* rhombohedral BaTiO3 in R3m, Cl on O's site, with the pure elements as reservoirs: HSE06 (remark: not checked against measurements) formation energy with Fermi level at valence band top (charge +1) -0.10 eV
* AlSb in F-43m, Gd on Al's site, in the growth that favours it most, with chemical potentials relative to the elements of -2.35 eV for Gd and 0 eV for Al: r2SCAN+rVV10 with HSE06 band edges (remark: the guest's 4f shell is frozen; not checked against measurements) formation energy with Fermi level at valence band top (charge 0) 2.34 eV, formation energy with Fermi level at valence band top (charge -1) 4.08 eV